triiron silicide (Fm-3m); MACE-MPA-0 (machine-learned potential); ΔE_f -0.30 eV/atom; vs measured: formation enthalpy = -94.13 kJ/mol, or -0.2439 eV/atom
Au1 Rh1 Sn2 (P-3m1); BLYP; ΔE_f -0.26 eV/atom
C1 N2 Zr3 (C2/m), C2/m order with 50% unlike pairs; rSCAN (remark: doubtful: it includes the strain energy of another functional's geometry); ΔE_f -1.74 eV/atom
Hf1 N1 Ti1 (Cmmm); PET-OMat-S (machine-learned potential); ΔE_f -1.33 eV/atom
HfGe2SiO8 (Pmm2); PBE+D3(BJ); ΔE_f -2.15 eV/atom
TiNb5N6 (Cmmm); DFT-PBE; ΔE_f -1.12 eV/atom
Sr2ZrSnO6 (P4/mbm); MACE-MPA-0 (machine-learned potential); ΔE_f -2.89 eV/atom
Ba1 Ca1 S2 (R-3m); DFT-PBE; ΔE_f -2.07 eV/atom
Br3 Cl3 Cu2 Rb2 (Cm); DFT-PBE (remark: doubtful: it includes the strain energy of another functional's geometry); ΔE_f -1.01 eV/atom
phenacite-type germanium(IV) nitride, started as P63/m; SevenNet-0 (machine-learned potential); ΔE_f -0.12 eV/atom; vs measured: Ge3N4 (phase not stated): formation enthalpy = -15.7 kcal/mol (298 K)
La2GaInO6 (P4/mmm); DFT-PBE; ΔE_f -2.50 eV/atom
Al1 Eu1 Zn1 (Pnma); PBE+U; ΔE_f -0.28 eV/atom
Hf1 N3 Ta1 V1 (P3m1); DFT (LDA); ΔE_f -1.61 eV/atom
Li8FeO5F (P63); PBE+U; ΔE_f -2.20 eV/atom
S3 Se1 Sn2 Zn2 (P3m1); SevenNet-l3i5 (machine-learned potential); ΔE_f -0.48 eV/atom
Ge3 Ru4 Si1 (R3); PET-OMat-S+D3(BJ) (machine-learned potential); ΔE_f -0.41 eV/atom
Ir3 Pb2 Se2 (R-3m); PW91 (remark: doubtful: it includes the strain energy of another functional's geometry); ΔE_f -0.02 eV/atom
ScInS2Te (Imm2); DFT-PBEsol (remark: doubtful: it includes the strain energy of another functional's geometry); ΔE_f -0.96 eV/atom
Br3 I3 K2 S1 (R3m); PET-OMat-S (machine-learned potential); ΔE_f -0.79 eV/atom
Ga2 La3 Mg3 Tl1 (P-6); DFT-r2SCAN (remark: doubtful: it includes the strain energy of another functional's geometry); ΔE_f -0.52 eV/atom
Al1 Ga2 In1 P4 (Cm); DFT (LDA); ΔE_f -0.40 eV/atom
As1 Br1 Sn1 (P3m1); TPSS (remark: doubtful: it includes the strain energy of another functional's geometry); ΔE_f -0.23 eV/atom
HfZrWN3 (P3m1); SCAN (remark: doubtful: it includes the strain energy of another functional's geometry); ΔE_f -1.23 eV/atom
Mo3 S8 Ta1 (P-6m2); PBEsol+D3(BJ)-ATM; ΔE_f -1.11 eV/atom
B1 Co1 Mn1 (Fmmm); PET-OMat-S (machine-learned potential); ΔE_f -0.33 eV/atom
Ag1 In1 Se1 (P4/mmm); DFT-PBE; ΔE_f 0.05 eV/atom
S1 Se7 Sn8 (Cm); rev-vdW-DF2; ΔE_f -0.49 eV/atom
Ba1 Hg1 Pb1 Se3 (P-6); DFT-PBEsol (remark: doubtful: it includes the strain energy of another functional's geometry); ΔE_f -0.45 eV/atom
PbCdTe2 (R3m); rSCAN (remark: doubtful: it includes the strain energy of another functional's geometry); ΔE_f -0.37 eV/atom
Co2 Ir1 Ta1 (P4/mmm); DFT-PBEsol; ΔE_f -0.42 eV/atom
Al1 In1 Sb2 (Ima2); SevenNet-0 (machine-learned potential); ΔE_f -0.14 eV/atom
Al1 Ga1 In2 O6 (R3); MACE-MPA-0 (machine-learned potential); ΔE_f -2.09 eV/atom